Calculated properties

- GaAl2SnSe6 [#15]: r2SCAN+rVV10 V/N 27.3 Å^3/atom
- PbMn2Br6 [#12]: r2SCAN+U+rVV10 in-plane conduction-band effective mass 1.1 m_0, n-type DOS effective mass 2.2 m_0, N_c at 300 K 7.9e+19 per cm³, separation between the lowest conduction band and the next one of the same spin 0.00 eV, hole effective mass 1.5 m_0, hole mass m_h along the layers 1.8 m_0
- WMoTe2Se2 [#164]: r2SCAN+rVV10 elastic stiffness C11 165 GPa, elastic stiffness C12 36.5 GPa, elastic stiffness C13 11.3 GPa, elastic stiffness C33 46.7 GPa, elastic stiffness C44 17.0 GPa, elastic stiffness C14 -0.1 GPa
- Ni2CuAl [#123]: r²SCAN product of resistivity and electron mean free path along the least favourable axis 22.7 ×10⁻¹⁶ Ω m²
- Ta2Rh2Pt [C2/m]: r²SCAN average QTAIM atomic volume of Ta 13.2 Å³, average QTAIM atomic volume of Rh 16.4 Å³, average QTAIM atomic volume of Pt 18.7 Å³
- MgZrInGa [Pmmm]: r²SCAN plasma frequency ω_p 5.11 eV, root-mean-square Fermi velocity 8.22 ×10⁵ m/s, ρ_0 × λ 16.6 ×10⁻¹⁶ Ω m², smallest intraband plasma frequency 4.87 eV, max. plasma freq. 5.35 eV, resistivity–mean free path product along the best axis 15.9 ×10⁻¹⁶ Ω m²
- ScNiIn2 [#63]: r²SCAN Sc 3d projected DOS at the Fermi level (states/eV per Sc atom) 0.73, Ni 3d projected DOS at the Fermi level (states/eV per Ni atom) 0.31, In 5s projected DOS at the Fermi level (states/eV per In atom) 0.023, In 5p projected DOS at the Fermi level (states/eV per In atom) 0.23
- Tl3InNp2S6 [#12]: r2SCAN+rVV10 6d-projected electron count per Np site in the occupied bands 1.9, 5f-projected electron count per Np site in the occupied bands 4.2, Np 5f-band center vs. E_F (occupied states) -0.74 eV, 3p-projected electron count per S site in the occupied bands 4.6, S 3p-band center vs. E_F (occupied states) -3.32 eV
- KMg(SO4)2 [#2]: HSE size of the largest magnetic moment inside any oxygen atomic sphere 0.27 μ_B
- Ba2PdPtAu6 [#12]: r²SCAN unscreened Drude plasma energy 3.66 eV, minimum Drude plasma frequency over polarization directions 3.15 eV, α_s (opaque sample) 50 %, daylight transmittance of a 10 nm film 25 %, hyperbolic bandwidth 0.00 eV, mean interband ε″ (800–2500 nm) 16
- Zr2Pd2InSb [#122]: r²SCAN elastic shear modulus 57.6 GPa, elastic modulus (E) 150 GPa, Poisson's ratio (μ) 0.30, crystallographic density D_x 8.16 g/cm3, K 126 GPa, universal anisotropy index (5G_V/G_R + K_V/K_R − 6) 0.10
- Sn3(PO4)2 [#14]: r²SCAN formation enthalpy -1.99 eV/atom